{"formula": "Zr₄S₅O₃", "sg": "Pm, monoclinic", "xc": "DFT-r2SCAN", "remark": "doubtful: the cell and its end members may not have kept one structure", "ΔH_mix relative to ZrO₂ (Pnma) and ZrS₂ (Pnma) [meV atom⁻¹]": 75.09}